Li2Rh2C (P4/mmm) was studied in r2SCAN+rVV10, where its area fraction of {001} facets in the Wulff shape equals 33.9 %.

Within r2SCAN meta-GGA, YThN2 (P4/mmm) is found to have an area fraction of {001} facets in the Wulff shape of 29.1 %.

GdAu2 (I4/mmm, tetragonal) was studied in r2SCAN meta-GGA, where its area fraction of {001} facets in the Wulff shape equals 7.8 %.

Cs3Ta(O2)4 (I-42m) was studied in r2SCAN meta-GGA, where its area fraction of {001} facets in the Wulff shape equals 4.4 %.

NiAs-type VP (P63/mmc) (face: (0 0 1)) was studied in GGA-PBEsol, where its area fraction of {001} facets in the Wulff shape equals 1 %.

Within r2SCAN+rVV10, Mg8Pd (I4/mmm) is found to have an area fraction of {001} facets in the Wulff shape of 4.1 %.

Within r2SCAN+rVV10, CuCd2GaSe4 (I-42m) is found to have an area fraction of {001} facets in the Wulff shape of 1.3 %.

Within r2SCAN+rVV10, K2BaNb2O7 (I4/mmm, tetragonal) is found to have an area fraction of {001} facets in the Wulff shape of 58.3 %.

Ga4As3Se (I-42m) was studied in r2SCAN+rVV10, where its area fraction of {001} facets in the Wulff shape equals 7.8 %.

Within r2SCAN meta-GGA, ZrCd (P4/nmm, tetragonal) is found to have an area fraction of {001} facets in the Wulff shape of 27.9 %.

chalcopyrite ZnSnSb2 was studied in r2SCAN+rVV10, where its area fraction of {001} facets in the Wulff shape equals 0.0 %.

Within r2SCAN+rVV10, KAuGa3 (I4mm, tetragonal) is found to have an area fraction of {001} facets in the Wulff shape of 5.4 %.

Tb2Mg (I4/mmm, tetragonal) was studied in r2SCAN+rVV10, where its area fraction of {001} facets in the Wulff shape equals 13 %.

Within r2SCAN+rVV10, AgCd2AlTe4 (I-42m, tetragonal) is found to have an area fraction of {001} facets in the Wulff shape of 6.8 %.

Ag2HgSiSe4 (I-4, tetragonal) was studied in r2SCAN+rVV10, where its area fraction of {001} facets in the Wulff shape equals 0.0 %.

SrCu2O2 (I41/amd, tetragonal) was studied in r2SCAN meta-GGA, where its area fraction of {001} facets in the Wulff shape equals 0.0 %.

Within r2SCAN meta-GGA, Nb5Pd4P4 (I4/m, tetragonal) is found to have an area fraction of {001} facets in the Wulff shape of 2.8 %.

ordered Mg0.4Hg0.6Se (I-4m2, tetragonal) was studied in r2SCAN+rVV10, where its area fraction of {001} facets in the Wulff shape equals 33.5 %.

MgGeP2 (I-42d) was studied in r2SCAN+rVV10, where its area fraction of {001} facets in the Wulff shape equals 0.0 %.

Within r2SCAN meta-GGA, CuHg2BSe4 (I-42m, tetragonal) (face: (0 0 1)) is found to have an area fraction of {001} facets in the Wulff shape of 0.0 %.

Within r2SCAN+rVV10, PdSe (P42/m, tetragonal) (remark: with most of the surface rearranged) is found to have an area fraction of {001} facets in the Wulff shape of 0.0 %.

Within r2SCAN meta-GGA, Co8Pt (I4/mmm, tetragonal) (face: (0 0 1)) is found to have an area fraction of {001} facets in the Wulff shape of 5 %.

Within r2SCAN+rVV10, ordered Mg0.5Zn0.5Te (P-4m2, tetragonal) is found to have an area fraction of {001} facets in the Wulff shape of 5.2 %.

Within r2SCAN meta-GGA, Sr4As2O (I4/mmm, tetragonal) is found to have an area fraction of {001} facets in the Wulff shape of 28.2 %.

La5PTe4 (I4/mmm, tetragonal) was studied in r2SCAN+rVV10, where its area fraction of {001} facets in the Wulff shape equals 38.9 %.

Within r2SCAN+rVV10, La2Sc2O (P4/mmm, tetragonal) is found to have an area fraction of {001} facets in the Wulff shape of 12.6 %.

Within r2SCAN+rVV10, CuHg2BTe4 (I-4, tetragonal) is found to have an area fraction of {001} facets in the Wulff shape of 0.0 %.

Hg4MnIn2Te8 (I-4m2) (face: (0 0 1)) was studied in r2SCAN+rVV10, where its area fraction of {001} facets in the Wulff shape equals 0.0 %.

Within r2SCAN+rVV10, Sm2Pd2Cd (P4/mbm, tetragonal) is found to have an area fraction of {001} facets in the Wulff shape of 2.1 %.

stannite Cu2HgSnSe4 was studied in r2SCAN+rVV10, where its area fraction of {001} facets in the Wulff shape equals 21 %.

Within r2SCAN+rVV10, Cu2MgSiS4 (I-42m, tetragonal) (remark: with most of the surface rearranged) is found to have an area fraction of {001} facets in the Wulff shape of 23 %.

Within r2SCAN+rVV10, AgMg2AlTe4 (I-42m, tetragonal) is found to have an area fraction of {001} facets in the Wulff shape of 3.9 %.